Simulation summary

| formula | space group | functional | bulk modulus K [GPa] |
|---|---|---|---|
| Li2CdSiSe4 | I-42m | DFT-PBEsol | 38 |
| AgAl$_{8}$ | No. 139 | DFT-PBEsol | 86 |
| Cs$_{5}$KH$_{4}$F$_{2}$ | No. 12 | DFT-HSE06 | 13 |
| CsRb$_{2}$Ag$_{3}$As$_{2}$ | No. 166 | PET-OMat-S (machine-learned potential) | 17 |
| BaIrRhSi2 | I-4m2 | SevenNet-l3i5 (machine-learned potential) | 73 |
| PtNi$_{2}$Si$_{4}$ | No. 166 | PET-OMat-S (machine-learned potential) | 160 |
| In$_{4}$Se$_{3}$S$_{2}$ | No. 12 | MACE-MPA-0 (machine-learned potential) | 38 |
| Co$_{2}$NiAu$_{6}$Ga$_{6}$ | No. 146 | PET-OMat-S (machine-learned potential) | 102 |
| Ta$_{5}$Mo | No. 123 | EAM (force field) | 200 |
| WNi$_{2}$Cu | No. 123 | DFT (LDA) | 265 |
| Sc$_{6}$NiGa$_{5}$ | No. 65 | PET-OMat-S (machine-learned potential) | 80 |
| CoCu5Pd3 | Imm2 | EAM (force field) | 138 |
| CaIr$_{2}$In$_{7}$ | No. 139 | MACE-MPA-0 (machine-learned potential) | 57 |
| Zr2Fe8Si3Ge | Amm2 | DFT-PBEsol | 213 |
| CuIr3In8 | Pm-3m | DFT-r2SCAN | 105 |
| ScNb$_{2}$O$_{6}$ | No. 14 | DFT-PBEsol | 205 |
| W$_{5}$Al | No. 12 | DFT-r2SCAN | 270 |
| Li$_{4}$ZrTiO$_{6}$ | No. 5 | SevenNet-l3i5 (machine-learned potential) | 109 |
| HfTiAs | I4/mmm | PET-OMAD-S (machine-learned potential) | 135 |
| VW$_{5}$Mo$_{6}$ | No. 71 | PET-OMAD-S (machine-learned potential) | 269 |
| VRu$_{3}$ | No. 221 | DFT-PBEsol | 306 |
| Ca$_{3}$PClI$_{2}$ | No. 123 | DFT-PBEsol | 37 |
| Sc$_{4}$FeGa$_{3}$ | No. 123 | MACE-MPA-0 (machine-learned potential) | 86 |
| NbW$_{2}$Mo$_{3}$ | No. 65 | DFT-PBEsol | 277 |